Crystal & Symmetry & System & Functional & Remark & E$_{form}$ [eV] \\
\hline
rock-salt yttrium monosulfide & No. 225 & neutral interstitial nitrogen atom, 32-atom cell, Y-rich growth conditions & DFT (PBE) & doubtful & -0.39 \\
C3 Ge1 Si3 Sn1 & No. 156 & neutral carbon monovacancy (next to 3 Si and 1 Sn), pure-element reservoirs, 32-atom supercell & DFT (PBEsol) & doubtful: it includes the strain energy of another functional's geometry & 1.16 \\
Mo7 N8 Ti1 & No. 156 & neutral titanium-on-molybdenum antisite (site 1 of 3), pure-element reservoirs, 32-atom supercell & SevenNet-l3i5 (machine-learned potential) & - & -2.49 \\
magnesium oxide & No. 225 & neutral oxygen monovacancy, 54-atom cell, Mg-rich growth conditions & DFT (PBE) & - & 1.24 \\
SnSb2S2Te2 & R-3m & neutral Te vacancy, 28-atom cell, from the pure elements & DFT (LDA) & doubtful: it includes the strain energy of another functional's geometry & 1.08 \\
ordered In$_{0.8}$Ga$_{0.2}$P & No. 8 & neutral indium monovacancy (site 4 of 4), pure-element reservoirs, 30-atom supercell & MACE-MPA-0 (machine-learned potential) & - & 2.93 \\
In2Al2PAs3 & R3m & neutral P vacancy, 32-atom cell, from the pure elements & DFT (LDA) & - & 3.14 \\
RbBe2BO3F2 & R32 & neutral B vacancy, 36-atom cell, from the pure elements & DFT (PBE) & - & 11.44 \\
C2 Si1 Ta4 Zn1 & No. 187 & neutral interstitial nitrogen atom, pure-element reservoirs, 32-atom supercell & PET-OMat-S (machine-learned potential) & - & -0.41 \\
TiSiN2O & Cc & neutral Si vacancy, 30-atom cell, from the pure elements & DFT (LDA) & doubtful: it includes the strain energy of another functional's geometry & 10.38 \\
As1 P1 Pd2 Sr1 & No. 107 & neutral arsenic-on-phosphorus antisite, pure-element reservoirs, 25-atom supercell & DFT (r2SCAN) & - & 0.06 \\
Bi3 Sb1 Te6 & - & neutral antimony-on-bismuth antisite (site 2 of 3) in a sheet, pure-element reservoirs, 20-atom supercell & PET-OMat-S (machine-learned potential) & - & 0.23 \\
ordered Na$_{0.5}$Li$_{0.5}$Ag$_3$ & No. 12 & neutral silver-on-sodium antisite, pure-element reservoirs, 32-atom supercell & DFT (PBE) & - & -0.02 \\
lithium indium telluride & No. 123 & neutral tellurium monovacancy (next to 4 In and 2 Li), pure-element reservoirs, 32-atom supercell & DFT (PBE) & doubtful: it includes the strain energy of another functional's geometry & 0.69 \\
ZrNbC2 & R-3m & neutral C interstitial, 28-atom cell, from the pure elements & DFT (LDA) & doubtful: it includes the strain energy of another functional's geometry & 3.74 \\
C1 Hf5 N4 & No. 166 & neutral interstitial hydrogen atom, pure-element reservoirs, 30-atom supercell & PET-OMat-S (machine-learned potential) & - & 1.33 \\